Simulation summary

Task: estimate the PBE+D3(BJ) result for WMoTe4 [Cm].
Answer: lowest ω_opt(Γ) (< 0 if imaginary) 72.43 cm⁻¹

Task: estimate the PET-OMat-S (machine-learned potential) result for ThOs2Si2 [I4/mmm].
Answer: cell volume per atom 17.6 Å^3/atom

Q: What does r²SCAN give for Zr substituting for Sn in TiSn2S6 [P-3m1] (1 in 8)?
A: The calculated largest gap near E_F is 0.692 eV and the calculated highest occupied to lowest unoccupied eigenvalue gap is 0.692 eV.

Q: What does GGA-PBEsol give for neutral Si on the C site (SiC) in TaSiCSn [Pmm2] (supercell size: 32 atoms, reference: pure elements) (remark: doubtful: it includes the strain energy of another functional's geometry)?
A: The ΔE_f is -4.79 eV.

Q: What does GGA-PBEsol give for Mn2SSe [R-3m]?
A: The a-axis length is 3.658 Å and the unit-cell parameter c is 17.69 Å.

Q: What does GGA-PBEsol give for the (001) surface of SnGeO4 [P21/c] (4.9 Å film)?
A: The electron affinity (EA) is 6.30 eV.

Task: estimate the r2SCAN+SOC result for a (0 1 0)-oriented surface of W2MoGeSi5 [Cm] (film thickness 9.1 Å).
Answer: work function Φ 4.29 eV

Task: estimate the GGA-PBE result for Ru2Cu3Al5 [P4/mmm].
Answer: a-axis length 3.060 Å and unit-cell parameter c 14.40 Å